Simulation summary

According to r2SCAN+U+rVV10, FeCs$_5$O$_4$ (P2$_1$/c) has a shear modulus of 10.9 GPa, a Young's modulus of 29.0 GPa, a ν of 0.33, a density ρ of 5.15 g/cc, a bulk modulus −V(∂P/∂V) of 27.4 GPa and an elastic anisotropy index Aᵁ of 0.24.